- Ca2BiGaO6 (P21/c), holes: HSE06 with spin–orbit coupling Seebeck coefficient at 900 K (doping 1e+18 per cm³) 891 μV/K, Seebeck coefficient at 900 K (doping 1e+19 per cm³) 693 μV/K, Seebeck coefficient at 900 K (doping 1e+20 per cm³) 494 μV/K, Seebeck coefficient at 900 K (doping 1e+21 per cm³) 296 μV/K
- FeAuO3 (#12), 197Au Mössbauer effect: DFT-r2SCAN quadrupole splitting (Au) -0.69 mm/s, field gradient Vzz (Au) -6.23 ×10²¹ V/m², field gradient's asymmetry (Au) 0.55
- zircon-type LuVO4 (I41/amd), Lu on V's site, in the growth that favours it most: r2SCAN with HSE06 band edges formation energy with Fermi level at valence band top (charge -2) 9.44 eV
- CmIrO4 (#14): DFT-r2SCAN states at Fermi level with spin-orbit coupling 0.37 per eV per atom